First-principles data

Within r2SCAN + SOC, Tl4BiCl7 (space group C2/m) is found to have a spin-orbit-induced spin splitting in the valence band of 0.00 meV, a coefficient α of the SOC-induced valence-band spin splitting of 0.00 eV Å, a magnitude of the conduction-band spin splitting of 0.00 meV and a SOC-induced spin-splitting parameter α (conduction band) of 0.00 eV Å.

Within r2SCAN + SOC, C16H12Br2F2S2 (space group P-1) is found to have a spin-orbit-induced spin splitting in the valence band of 0.00 meV, a coefficient α of the SOC-induced valence-band spin splitting of 0.00 eV Å, a magnitude of the conduction-band spin splitting of 0.00 meV and a SOC-induced spin-splitting parameter α (conduction band) of 0.00 eV Å.

triclinic Ag4Hg3Sn2Se9 (space group P1, #1) was studied in r2SCAN + SOC, where its spin-orbit-induced spin splitting in the valence band equals 24 meV, its coefficient α of the SOC-induced valence-band spin splitting equals 0.50 eV Å, its magnitude of the conduction-band spin splitting equals 0.00 meV and its SOC-induced spin-splitting parameter α (conduction band) equals 0.25 eV Å.

Within r2SCAN + SOC, tetragonal CsLi2Cd2Cl7 (space group I4/mmm, #139) is found to have a spin-orbit-induced spin splitting in the valence band of 0.00 meV, a coefficient α of the SOC-induced valence-band spin splitting of 0.00 eV Å, a magnitude of the conduction-band spin splitting of 0.00 meV and a SOC-induced spin-splitting parameter α (conduction band) of 0.00 eV Å.

Within r2SCAN + SOC, rhombohedral RbLaO2 (space group R-3m, #166) is found to have a spin-orbit-induced spin splitting in the valence band of 0.00 meV, a coefficient α of the SOC-induced valence-band spin splitting of 0.00 eV Å, a magnitude of the conduction-band spin splitting of 0.00 meV and a SOC-induced spin-splitting parameter α (conduction band) of 0.00 eV Å.

Within r2SCAN + SOC, (C12H14N2)Cl2 (space group P-1) is found to have a spin-orbit-induced spin splitting in the valence band of 0.00 meV, a coefficient α of the SOC-induced valence-band spin splitting of 0.00 eV Å, a magnitude of the conduction-band spin splitting of 0.00 meV and a SOC-induced spin-splitting parameter α (conduction band) of 0.00 eV Å.

Within r2SCAN + SOC, Rb2LiVS4 (space group Fddd) is found to have a spin-orbit-induced spin splitting in the valence band of 0.00 meV, a coefficient α of the SOC-induced valence-band spin splitting of 0.00 eV Å, a magnitude of the conduction-band spin splitting of 0.00 meV and a SOC-induced spin-splitting parameter α (conduction band) of 0.00 eV Å.

Within r2SCAN + SOC, orthorhombic YAgSnS3 (space group Pnma, #62) is found to have a spin-orbit-induced spin splitting in the valence band of 0.00 meV, a coefficient α of the SOC-induced valence-band spin splitting of 0.00 eV Å, a magnitude of the conduction-band spin splitting of 0.00 meV and a SOC-induced spin-splitting parameter α (conduction band) of 0.00 eV Å.

Within r2SCAN + SOC, monoclinic K3SbBr2F6 (space group C2/m, #12) is found to have a spin-orbit-induced spin splitting in the valence band of 0.00 meV, a coefficient α of the SOC-induced valence-band spin splitting of 0.00 eV Å, a magnitude of the conduction-band spin splitting of 0.00 meV and a SOC-induced spin-splitting parameter α (conduction band) of 0.00 eV Å.

orthorhombic Cs4U2V2O13 (space group Pmmn, #59) was studied in r2SCAN + SOC, where its spin-orbit-induced spin splitting in the valence band equals 0.00 meV, its coefficient α of the SOC-induced valence-band spin splitting equals 0.00 eV Å, its magnitude of the conduction-band spin splitting equals 0.00 meV and its SOC-induced spin-splitting parameter α (conduction band) equals 0.00 eV Å.

trigonal Ba5Ir2O9 (space group P321, #150) was studied in r2SCAN + SOC, where its spin-orbit-induced spin splitting in the valence band equals 5 meV, its coefficient α of the SOC-induced valence-band spin splitting equals 0.05 eV Å and its magnitude of the conduction-band spin splitting equals 3 meV.

Within r2SCAN + SOC, orthorhombic Cs4P2Se6·4H2O (space group Pnnm, #58) is found to have a spin-orbit-induced spin splitting in the valence band of 0.00 meV, a coefficient α of the SOC-induced valence-band spin splitting of 0.00 eV Å, a magnitude of the conduction-band spin splitting of 0.00 meV and a SOC-induced spin-splitting parameter α (conduction band) of 0.00 eV Å.

Rb2CaPbF6 (space group Fm-3m) was studied in r2SCAN + SOC, where its spin-orbit-induced spin splitting in the valence band equals 0.00 meV, its coefficient α of the SOC-induced valence-band spin splitting equals 0.00 eV Å, its magnitude of the conduction-band spin splitting equals 0.00 meV and its SOC-induced spin-splitting parameter α (conduction band) equals 0.00 eV Å.

monoclinic Na3YSc2Se6 (space group C2/m, #12) was studied in r2SCAN + SOC, where its spin-orbit-induced spin splitting in the valence band equals 0.00 meV, its coefficient α of the SOC-induced valence-band spin splitting equals 0.00 eV Å, its magnitude of the conduction-band spin splitting equals 0.00 meV and its SOC-induced spin-splitting parameter α (conduction band) equals 0.00 eV Å.

In4Sn3O12 (space group P-1) was studied in r2SCAN + SOC, where its spin-orbit-induced spin splitting in the valence band equals 0.00 meV, its coefficient α of the SOC-induced valence-band spin splitting equals 0.00 eV Å, its magnitude of the conduction-band spin splitting equals 0.00 meV and its SOC-induced spin-splitting parameter α (conduction band) equals 0.00 eV Å.

Within r2SCAN + SOC, Nb2O5 (space group P1) is found to have a spin-orbit-induced spin splitting in the valence band of 0.00 meV and a magnitude of the conduction-band spin splitting of 0.00 meV.

Within r2SCAN + SOC, BaLaS2F (space group P4/nmm) is found to have a spin-orbit-induced spin splitting in the valence band of 0.00 meV, a coefficient α of the SOC-induced valence-band spin splitting of 0.00 eV Å, a magnitude of the conduction-band spin splitting of 0.00 meV and a SOC-induced spin-splitting parameter α (conduction band) of 0.00 eV Å.

Within r2SCAN + SOC, cubic Sr2NF (space group Fd-3m, #227) is found to have a spin-orbit-induced spin splitting in the valence band of 0.00 meV, a coefficient α of the SOC-induced valence-band spin splitting of 0.00 eV Å, a magnitude of the conduction-band spin splitting of 0.00 meV and a SOC-induced spin-splitting parameter α (conduction band) of 0.00 eV Å.

rhombohedral K4BeBi2 (space group R-3m, #166) was studied in r2SCAN + SOC, where its spin-orbit-induced spin splitting in the valence band equals 0.00 meV, its coefficient α of the SOC-induced valence-band spin splitting equals 0.00 eV Å, its magnitude of the conduction-band spin splitting equals 0.00 meV and its SOC-induced spin-splitting parameter α (conduction band) equals 0.00 eV Å.

C10H4ClMnO4S (space group P-1) was studied in r2SCAN + SOC, where its spin-orbit-induced spin splitting in the valence band equals 0.00 meV, its coefficient α of the SOC-induced valence-band spin splitting equals 0.00 eV Å, its magnitude of the conduction-band spin splitting equals 0.00 meV and its SOC-induced spin-splitting parameter α (conduction band) equals 0.00 eV Å.

Within r2SCAN + SOC, trigonal LiVTeO6 (space group P-31c, #163) is found to have a spin-orbit-induced spin splitting in the valence band of 0.00 meV, a coefficient α of the SOC-induced valence-band spin splitting of 0.00 eV Å, a magnitude of the conduction-band spin splitting of 0.00 meV and a SOC-induced spin-splitting parameter α (conduction band) of 0.00 eV Å.

Within r2SCAN + SOC, tetragonal YAs2O4Cl (space group P4212, #90) is found to have a spin-orbit-induced spin splitting in the valence band of 16 meV, a magnitude of the conduction-band spin splitting of 9 meV and a SOC-induced spin-splitting parameter α (conduction band) of 0.14 eV Å.

C28H18N4O2 (space group P-1) was studied in r2SCAN + SOC, where its spin-orbit-induced spin splitting in the valence band equals 0.00 meV, its coefficient α of the SOC-induced valence-band spin splitting equals 0.00 eV Å, its magnitude of the conduction-band spin splitting equals 0.00 meV and its SOC-induced spin-splitting parameter α (conduction band) equals 0.00 eV Å.

Within r2SCAN + SOC, C12H15ClO3S (space group C2) is found to have a spin-orbit-induced spin splitting in the valence band of 0.00 meV and a magnitude of the conduction-band spin splitting of 0.00 meV.

Within r2SCAN + SOC, triclinic C8H6F3IO6S (space group P-1, #2) is found to have a spin-orbit-induced spin splitting in the valence band of 0.00 meV, a coefficient α of the SOC-induced valence-band spin splitting of 0.00 eV Å, a magnitude of the conduction-band spin splitting of 0.00 meV and a SOC-induced spin-splitting parameter α (conduction band) of 0.00 eV Å.

Sr2ZnSbP (space group P21/m) was studied in r2SCAN + SOC, where its spin-orbit-induced spin splitting in the valence band equals 0.00 meV, its coefficient α of the SOC-induced valence-band spin splitting equals 0.00 eV Å, its magnitude of the conduction-band spin splitting equals 0.00 meV and its SOC-induced spin-splitting parameter α (conduction band) equals 0.00 eV Å.

Rb6Ge2O7 (space group P21/c) was studied in r2SCAN + SOC, where its spin-orbit-induced spin splitting in the valence band equals 0.00 meV, its coefficient α of the SOC-induced valence-band spin splitting equals 0.00 eV Å, its magnitude of the conduction-band spin splitting equals 0.00 meV and its SOC-induced spin-splitting parameter α (conduction band) equals 0.00 eV Å.

orthorhombic BaCuInS3 (space group Cmcm, #63) was studied in r2SCAN + SOC, where its spin-orbit-induced spin splitting in the valence band equals 0.00 meV, its coefficient α of the SOC-induced valence-band spin splitting equals 0.00 eV Å, its magnitude of the conduction-band spin splitting equals 0.00 meV and its SOC-induced spin-splitting parameter α (conduction band) equals 0.00 eV Å.

Within r2SCAN + SOC, monoclinic CdS2O3·2H2O (space group P21/c, #14) is found to have a spin-orbit-induced spin splitting in the valence band of 0.00 meV, a coefficient α of the SOC-induced valence-band spin splitting of 0.00 eV Å, a magnitude of the conduction-band spin splitting of 0.00 meV and a SOC-induced spin-splitting parameter α (conduction band) of 0.00 eV Å.

Fr3H2I (space group P-3m1) was studied in r2SCAN + SOC, where its spin-orbit-induced spin splitting in the valence band equals 0.00 meV, its coefficient α of the SOC-induced valence-band spin splitting equals 0.00 eV Å, its magnitude of the conduction-band spin splitting equals 0.00 meV and its SOC-induced spin-splitting parameter α (conduction band) equals 0.00 eV Å.

rhombohedral Rb3SnBr6 (space group R-3, #148) was studied in r2SCAN + SOC, where its spin-orbit-induced spin splitting in the valence band equals 0.00 meV, its coefficient α of the SOC-induced valence-band spin splitting equals 0.00 eV Å, its magnitude of the conduction-band spin splitting equals 0.00 meV and its SOC-induced spin-splitting parameter α (conduction band) equals 0.00 eV Å.

monoclinic GaAlO3 (space group C2/m) was studied in r2SCAN + SOC, where its spin-orbit-induced spin splitting in the valence band equals 0.00 meV, its coefficient α of the SOC-induced valence-band spin splitting equals 0.00 eV Å, its magnitude of the conduction-band spin splitting equals 0.00 meV and its SOC-induced spin-splitting parameter α (conduction band) equals 0.00 eV Å.